Calculated properties

According to DFT (PBEsol), the TiTaNbRh (110) surface (F4̄3m) (6.7 Å slab) (remark: doubtful) has a density of electronic states g(E) within roughly 0.2 eV on either side of the Fermi level of 1.191 states/eV per atom.
At the DFT (PBEsol) level, Zr₂Ru₃PdSi₃ (Amm2) shows a density of electronic states g(E) within roughly 0.2 eV on either side of the Fermi level of 0.674 states/eV per atom.
At the HISS level, the Ca₃Cu₄Ga₄ (001) surface (I4̄3m) (11.1 Å slab) shows a density of electronic states g(E) within roughly 0.2 eV on either side of the Fermi level of 0.492 states/eV per atom.
At the HSE06 hybrid DFT level, the MnCo₄ (110) surface (I4/m) (7.7 Å slab) shows a density of electronic states g(E) within roughly 0.2 eV on either side of the Fermi level of 0.264 states/eV per atom, a spin polarisation near the Fermi level of -9.54 % and a maximum local spin moment of 3.925 Bohr magnetons.
According to HSE06 hybrid DFT, the Sc₂MnGe₂ (100) surface (P4/mbm) (6.5 Å slab) (remark: not the ground state) has a density of electronic states g(E) within roughly 0.2 eV on either side of the Fermi level of 0.357 states/eV per atom and a maximum local spin moment of 4.448 Bohr magnetons.
At the vdW-DF3-opt2 level, GeSeTe (Pmm2) shows a density of electronic states g(E) within roughly 0.2 eV on either side of the Fermi level of 0.334 states/eV per atom and a mean Fermi velocity ⟨vF⟩ of 5.167 10⁵ m/s.
According to DFT-LDA, ScInSe₂ (R3m) has a density of electronic states g(E) within roughly 0.2 eV on either side of the Fermi level of 0.068 states/eV per atom.
According to mBEEF, the TaPt₂ (001) surface (Pnma) (8.5 Å slab) has a density of electronic states g(E) within roughly 0.2 eV on either side of the Fermi level of 0.465 states/eV per atom.
According to vdW-DF3-opt2, a film with its surfaces parallel to the (001) planes of La₄GeSb (film thickness ~9 Å, plane indexed on the ordered lattice, As replacing the outermost Sb atoms) has a density of electronic states g(E) within roughly 0.2 eV on either side of the Fermi level of 1.626 states/eV per atom.
At the DFT (PBEsol) level, the (001) surface of PtAu4Ag4 (I4/mmm) (4.1 Å film) (remark: doubtful: the k-mesh, or the interpolation on it, may be too coarse) shows a density of electronic states g(E) within roughly 0.2 eV on either side of the Fermi level of 0.249 states/eV per atom.
At the DFT (PBEsol) level, a film with its surfaces parallel to the (001) planes of Co₂Ag₂Cu (approximately 11 Å thick, indexed in the unit cell of the ordered structure) shows a density of electronic states g(E) within roughly 0.2 eV on either side of the Fermi level of 1.138 states/eV per atom, a spin polarisation near the Fermi level of -72.16 % and a maximum local spin moment of 1.782 Bohr magnetons.
According to rMS-RPBEl, the (110) surface of Ge2C (I41/amd) (14.7 Å film) has a density of electronic states g(E) within roughly 0.2 eV on either side of the Fermi level of 0.215 states/eV per atom.
According to EV93, the Nb₆WRh (100) surface (I4/mmm) (11.4 Å slab) has a density of electronic states g(E) within roughly 0.2 eV on either side of the Fermi level of 1.024 states/eV per atom.
At the HSE06 hybrid DFT level, Pd6Au2Ag (C2/m) shows a density of electronic states g(E) within roughly 0.2 eV on either side of the Fermi level of 0.601 states/eV per atom.
According to r²SCAN+SOC, the ZrIrP (101̄0) surface (P6̄2m) (16.6 Å slab) has a density of electronic states g(E) within roughly 0.2 eV on either side of the Fermi level of 0.440 states/eV per atom.
According to r2SCAN meta-GGA, a film with its surfaces parallel to the (110) planes of WRh₈ (slab thickness ca. 11 Å, Miller indices {100} in the underlying cubic lattice, Pd substitution at the outermost Rh positions) has a density of electronic states g(E) within roughly 0.2 eV on either side of the Fermi level of 0.850 states/eV per atom.
At the HSE06 hybrid DFT level, Hf₂O (Pnnm) shows a density of electronic states g(E) within roughly 0.2 eV on either side of the Fermi level of 0.206 states/eV per atom.
According to HSE06 hybrid DFT, the YGa₆ (101) surface (P4/nbm) (4.6 Å slab) (remark: doubtful) has a density of electronic states g(E) within roughly 0.2 eV on either side of the Fermi level of 0.492 states/eV per atom.
At the DFT (PBEsol) level, the La₆RuTe₅ (100) surface (C2/m) (11.0 Å slab) shows a density of electronic states g(E) within roughly 0.2 eV on either side of the Fermi level of 0.892 states/eV per atom.
At the DFT (PBEsol) level, CrCo₅ (C2/m) (remark: doubtful) shows a density of electronic states g(E) within roughly 0.2 eV on either side of the Fermi level of 1.324 states/eV per atom, a spin polarisation near the Fermi level of -37.76 %, a modulus of rigidity (Hill average) of 133.1 GPa, an E_Hill of 332.7 GPa, a maximum local spin moment of 1.298 Bohr magnetons and a Poisson's ratio (Voigt–Reuss–Hill average) of 0.249.
According to optB88-vdW, the Sc₃Pd₂In₃ (101̄0) surface (P6̄2m) (19.2 Å slab) has a density of electronic states g(E) within roughly 0.2 eV on either side of the Fermi level of 0.743 states/eV per atom.
According to DFT (PBEsol), the Ti₄CuBi₂ (101) surface (I4/mcm) (8.7 Å slab) has a density of electronic states g(E) within roughly 0.2 eV on either side of the Fermi level of 1.410 states/eV per atom.
According to SG4, the Ni₂AuSn₂Sb₂ (101̄1) surface (R3̄m) (11.0 Å slab) has a density of electronic states g(E) within roughly 0.2 eV on either side of the Fermi level of 0.550 states/eV per atom.
At the r2SCAN meta-GGA level, a (110) film of Ir2CoZn (about 8 Å thick) shows a density of electronic states g(E) within roughly 0.2 eV on either side of the Fermi level of 0.825 states/eV per atom, a spin polarisation near the Fermi level of -19.72 % and a maximum local spin moment of 2.001 Bohr magnetons.
According to r2SCAN meta-GGA, the Ta₂WMo₂ (010) surface (Fmm2) (9.1 Å slab) has a density of electronic states g(E) within roughly 0.2 eV on either side of the Fermi level of 0.694 states/eV per atom.
At the r2SCAN meta-GGA level, the Sc₄AgZn (101) surface (P4/mmm) (9.4 Å slab) shows a density of electronic states g(E) within roughly 0.2 eV on either side of the Fermi level of 1.459 states/eV per atom.
At the HSE06 hybrid DFT level, Ti₈Ta (I4/mmm) shows a density of electronic states g(E) within roughly 0.2 eV on either side of the Fermi level of 0.992 states/eV per atom.
At the HSE06 hybrid DFT level, the Mg₆RhBi₂ (101̄0) surface (P6̄2m) (14.0 Å slab) shows a density of electronic states g(E) within roughly 0.2 eV on either side of the Fermi level of 0.148 states/eV per atom.
According to DFT (PBEsol), the L21 DyAg₂In (110) surface (4.9 Å slab) (remark: doubtful) has a density of electronic states g(E) within roughly 0.2 eV on either side of the Fermi level of 2.172 states/eV per atom.
At the DFT (PBEsol) level, the Fe₂Co₃ (101̄1) surface (R3̄m) (4.2 Å slab) (remark: not the ground state) shows a density of electronic states g(E) within roughly 0.2 eV on either side of the Fermi level of 1.051 states/eV per atom, a spin polarisation near the Fermi level of -63.92 % and a maximum local spin moment of 2.731 Bohr magnetons.
At the DFT (PBEsol) level, the MnRhCoZn (110) surface (F4̄3m) (6.1 Å slab) shows a density of electronic states g(E) within roughly 0.2 eV on either side of the Fermi level of 1.120 states/eV per atom, a spin polarisation near the Fermi level of 25.98 % and a maximum local spin moment of 3.364 Bohr magnetons.
According to r2SCAN meta-GGA, a (100) film of Ba3Al2GeSi (about 11 Å thick (on the ordered crystal's own axes), with Mg for the outermost Al) has a density of electronic states g(E) within roughly 0.2 eV on either side of the Fermi level of 0.673 states/eV per atom.